{"formula": "W4AlSe8", "sg": "F-43m", "xc": "r2SCAN shifted to the HSE06 gap", "α at 589 nm (direct transitions only) [per μm]": 9.7, "ideal solar cell efficiency for a 0.5 μm thick absorber with direct absorption only [%]": 16.6}
{"formula": "CrBi2K3Se6", "sg": "C2/m", "xc": "r2SCAN+rVV10", "splitting between the top valence band and the next same-spin band [eV]": 0.01}
{"formula": "Zr2GaTe4", "sg": "C2/m", "xc": "r2SCAN+rVV10", "product of resistivity and electron mean free path along the least favourable axis [×10⁻¹⁶ Ω m²]": 64.8}
{"formula": "FeIn(AsO4)2", "sg": "I-4m2", "xc": "r2SCAN+U", "mean net atomic charge of Fe from Bader analysis [e]": 2.04, "mean net atomic charge of In from Bader analysis [e]": 2.14, "mean net atomic charge of As from Bader analysis [e]": 2.82, "mean net atomic charge of O from Bader analysis [e]": -1.23}